alpha-LiAlO2 by DD-RSH-CAM => calculated difference between the lowest direct and fundamental band gaps (E_dir − Eg) in DD-RSH-CAM 0.08 eV
KAgZrSeS2 (space group #11) by DD-RSH-CAM with spin-orbit coupling => calculated difference between the lowest direct and fundamental band gaps (E_dir − Eg) in DD-RSH-CAM 0.08 eV
NaAlTe2 (space group #140) by DD-RSH-CAM with spin-orbit coupling => calculated difference between the lowest direct and fundamental band gaps (E_dir − Eg) in DD-RSH-CAM 0.10 eV
Bi2MgO4 (space group P42/mbc) by DD-RSH-CAM with spin-orbit coupling => calculated difference between the lowest direct and fundamental band gaps (E_dir − Eg) in DD-RSH-CAM 0.00 eV
RbBaZrNbO6 (space group #131) by DD-RSH-CAM with spin-orbit coupling => calculated difference between the lowest direct and fundamental band gaps (E_dir − Eg) in DD-RSH-CAM 0.00 eV
NaGaO2 (space group #62) by DD-RSH-CAM with spin-orbit coupling => calculated difference between the lowest direct and fundamental band gaps (E_dir − Eg) in DD-RSH-CAM 0.00 eV
Ba3SbBO3 (space group #194) by DD-RSH-CAM with spin-orbit coupling => calculated difference between the lowest direct and fundamental band gaps (E_dir − Eg) in DD-RSH-CAM 0.06 eV
SiSeS (space group #14) by DD-RSH-CAM with spin-orbit coupling => calculated difference between the lowest direct and fundamental band gaps (E_dir − Eg) in DD-RSH-CAM 0.07 eV
Cd3I5 (space group #12) by DD-RSH-CAM with spin-orbit coupling => calculated difference between the lowest direct and fundamental band gaps (E_dir − Eg) in DD-RSH-CAM 0.11 eV
Cs2LiScCl6 (space group #225) by DD-RSH-CAM with spin-orbit coupling => calculated difference between the lowest direct and fundamental band gaps (E_dir − Eg) in DD-RSH-CAM 0.00 eV
Ag3InF6 (space group #14) by DD-RSH-CAM with spin-orbit coupling => calculated difference between the lowest direct and fundamental band gaps (E_dir − Eg) in DD-RSH-CAM 0.00 eV
AgScInO3(OH) (space group #11) by DD-RSH-CAM with spin-orbit coupling => calculated difference between the lowest direct and fundamental band gaps (E_dir − Eg) in DD-RSH-CAM 0.06 eV
HgZn2Si3As6 (space group #5) by DD-RSH-CAM with spin-orbit coupling => calculated difference between the lowest direct and fundamental band gaps (E_dir − Eg) in DD-RSH-CAM 0.00 eV
chalcopyrite CdSiAs2 (space group #122) by DD-RSH-CAM with spin-orbit coupling => calculated difference between the lowest direct and fundamental band gaps (E_dir − Eg) in DD-RSH-CAM 0.00 eV
ZnGa3ON3 (space group #1) by DD-RSH-CAM with spin-orbit coupling => calculated difference between the lowest direct and fundamental band gaps (E_dir − Eg) in DD-RSH-CAM 0.00 eV
CuGaTeS (space group #24) by DD-RSH-CAM with spin-orbit coupling => calculated difference between the lowest direct and fundamental band gaps (E_dir − Eg) in DD-RSH-CAM 0.00 eV
tetragonal As2O5 by DD-RSH-CAM with spin-orbit coupling => calculated difference between the lowest direct and fundamental band gaps (E_dir − Eg) in DD-RSH-CAM 0.00 eV
GeSi (space group R-3m) by DD-RSH-CAM with spin-orbit coupling => calculated difference between the lowest direct and fundamental band gaps (E_dir − Eg) in DD-RSH-CAM 0.46 eV
CaMgS2 (space group #166) by DD-RSH-CAM => calculated difference between the lowest direct and fundamental band gaps (E_dir − Eg) in DD-RSH-CAM 0.88 eV
Tl2CS3 (space group #15) by DD-RSH-CAM with spin-orbit coupling => calculated difference between the lowest direct and fundamental band gaps (E_dir − Eg) in DD-RSH-CAM 0.32 eV
LiZn2PSe (space group #160) by DD-RSH-CAM with spin-orbit coupling => calculated difference between the lowest direct and fundamental band gaps (E_dir − Eg) in DD-RSH-CAM 0.00 eV
RbLiO (space group #62) by DD-RSH-CAM with spin-orbit coupling => calculated difference between the lowest direct and fundamental band gaps (E_dir − Eg) in DD-RSH-CAM 0.04 eV
La4Pd2ThTe8 (space group I-4) by DD-RSH-CAM with spin-orbit coupling => calculated difference between the lowest direct and fundamental band gaps (E_dir − Eg) in DD-RSH-CAM 0.00 eV
LiPb3SiSe4Br3 (space group #173) by DD-RSH-CAM with spin-orbit coupling => calculated difference between the lowest direct and fundamental band gaps (E_dir − Eg) in DD-RSH-CAM 0.14 eV